Calculated properties

thallium indium sulfide-III / r2SCAN+rVV10 / frequency of the lowest-lying optical mode: 35 cm-1 / highest zone-centre vibrational frequency including the LO shift: 294 cm-1
CaPbTe₂ (space group P4/mmm) / derived from perturbation theory for the dielectric response (r2SCAN) / largest principal refractive index: 3.71 / average transverse effective charge of lead: 5.48 e
YBeBO₄ (space group I4̄) / r²SCAN / D_calc: 4.29 g/cm3 / decomposition energy ΔE_d (compound minus competing phases): 122 meV/atom / E_coh: 6.78 eV per atom
PtGeTe (space group Pca2₁) / r²SCAN / atomic volume: 20.9 Å3/atom
zinc-blende cadmium(II) sulfide (space group F4̄3m), start: r²SCAN / G0W0@r2SCAN / smallest direct quasiparticle gap from G0W0 on top of r2SCAN: 2.37 eV / direct QP gap minus fundamental QP gap (G_0W_0 from r2SCAN): 0.00 eV [observed: band gap 2.41 eV (cubic)]
LiCuCl₂ (space group R3̄m) / r²SCAN / D_calc: 2.82 g/cm3 / decomposition energy ΔE_d (compound minus competing phases): 68 meV/atom / E_coh: 3.29 eV per atom
MgCu₂Ge (space group Fm3̄m) / r²SCAN / E_form: 0.01 eV per atom
TlSbO₂ (space group P4mm) / HSE / calculated minimum direct energy gap: 2.76 eV / D_calc: 7.39 g/cm3 / decomposition energy ΔE_d (compound minus competing phases): 104 meV/atom
MoO₂Cl₂·H₂O (space group Pmn2₁) / r²SCAN / E_form: -1.42 eV per atom [observed: MoO2Cl2(H2O) (phase not stated): formation enthalpy -245.4 kcal/mol (298 K)]
NaLuSi (space group F4̄3m) / r²SCAN / E_form: -0.23 eV per atom
MnPd₂Cu (space group Fm3̄m) / r²SCAN / degree of spin polarization of the current: 32 % / lowest Drude plasma frequency in any crystal direction: 5.54 eV / plasma frequency maximized over polarization directions: 5.54 eV / product of bulk resistivity and electron mean free path: 14.9 10⁻¹⁶ Ω m² / resistivity times electron mean free path along the axis where the product is smallest: 14.9 10⁻¹⁶ Ω m² / ρ × λ (worst-case axis): 14.9 10⁻¹⁶ Ω m²
CsPbCl2F (space group Amm2) / HSE / calculated minimum direct energy gap: 3.56 eV